Computed values

r2SCAN ΔSCF run on low-density non-crystalline InGaZnO₄ (mass density 5.53 g/cm³), O atom (neighbours Zn at 1.92 Å (which has 4 O), Zn at 1.96 Å (4 O), Zn at 2.01 Å (4 O), Ga at 2.08 Å (5 O)), pristine structure from quench run 6 (remark: not checked against measurements; a learned potential made the glass) finished: O 1s XPS binding energy shift vs. the mean over O atoms in the defect-free film = -0.03 eV